Computed values

Within r2SCAN+rVV10, the band of the antisymmetric deformation of CH3 bonded to Sn (4 modes per cell) at the reacting site after the step O-SnMe3* + H2O → O-SnMe2(OH)* + CH4 (earlier: SnMe4 binds at O-H and loses Me as CH4) on a-InGaZnO₄ terminated by OH at an areal density of 6.9 nm⁻² (supercell cross-section 1.2 nm²) (remark: such values missed their lab check in r2SCAN+rVV10; one small patch, and a learned potential made the glass; the product may have lower forms) is found to have a harmonic wavenumber of the band's lowest mode of 1430 cm-1 and a harmonic wavenumber of the band's highest mode of 1450 cm-1.
Within PBEsol ΔSCF on r2SCAN geometries, a pair made of phosphorus replacing silicon and scandium replacing silicon (P_Si–Sc_Si) in 4H-SiC (4H polytype, charge 0, on the Si site with 4 C at 1.88 to 1.89 Å, atom: P with 4 C at 1.75 to 1.83 Å, part of the defect) (remark: such values missed their lab check, which had only other elements) is found to have a core-level P 2p binding-energy shift (relative to P on Si's site at charge +1) of -0.52 eV.
An ordered monolayer of the phosphonic acid C11H25O3P (R-PO(OH)2 → RPO3H* + ½ H2, R = undecyl) on bare Ir(111) (5.24 molecules per nm², 1 per cell) was studied in rev-vdW-DF2 (remark: not checked against measurements; a thicker slab probably binds a little more strongly), where its reaction energy per molecule (from the uncoated surface and the gas, negative if favourable) equals -2.02 eV and its reaction energy per area (from the uncoated surface and the gas, negative if favourable) equals -10.6 eV/nm².
The arsenic interstitial (Asᵢ) in MgO (charge state -1, free-carrier scattering neglected, defect concentration 1 × 10²⁰ cm⁻³) was studied in PBEsol (partly with r2SCAN force constants) + T-matrix and Boltzmann transport (remark: the same calculation in r2SCAN missed its lab check on dopants that give free carriers; the defect's scattering is probably a little low), where its lattice thermal conductivity at 300 K (with only the defect's force-constant change, as if it had no mass) equals 28.7 W/(m K).
Ag at the coincidence-site-lattice interface Ru(0001)/β-Si₃N₄(0001) (solute coverage 1 atom per 1.58 nm², 25:3 coincidence cell, 30° rotation, Si₃N₄ strained 2.6% and 2.6%) was studied in GGA-PBEsol (remark: the same calculation in r2SCAN missed its lab check; an idealized interface, with no sites tried inside the Si3N4; the fracture surfaces are metastable; includes a transfer of charge that parted faces wouldn't have), where its Rice-Wang change in the work of separation per solute atom (negative if embrittling) (solute on the Si3N4 fracture surface) equals 0.25 eV.
Within HISS, an O vacancy near the monoclinic-HfO₂(001)/amorphous-SiO₂ interface (0.8 Å into the monoclinic HfO2 from interface 2, total charge 0, reaction: among the atoms of the O vacancy + H2, a step that forms Hf-H) (remark: one path at one site in one model; the start was held apart, and is no minimum; not checked against measurements) is found to have an energy of the initial state relative to the neutral site alone and H2 in the gas of -0.50 eV.
Within HSE06, a pair made of a substitutional aluminum dopant and a lattice vacancy (Al_C–V_C) in C [Fd3̄m] (charge 0, spin 1/2, about Cs symmetry, nucleus: C with 3 C at 1.51 to 1.53 Å and 1 Al at 1.98 Å, 4.04 Å from the atom with the most spin) is found to have an isotropic ¹³C hyperfine coupling a of 58.5 MHz, an axial ¹³C hyperfine coupling b (A∥ = a + 2b) of 17.3 MHz, a net spin on the atom (in its Voronoi cell) of 0.145 electrons, a net s spin on the atom (in its PAW sphere) of 0.011 electrons and a net p spin on the atom (in its PAW sphere) of 0.093 electrons.
Within LDA, Ge/Ce co-substituted Hf₀.₅Zr₀.₅O₂ (monoclinic, P21/c) with cation fractions of 6.25% and 6.25%, respectively (stress-free, Hf₁₄Zr₁₄Ge₂Ce₂O₆₄ SQS supercell, one configuration) (remark: not checked against measurements) is found to have an energy relative to the polar Pca21 phase of -24.5 meV per formula unit.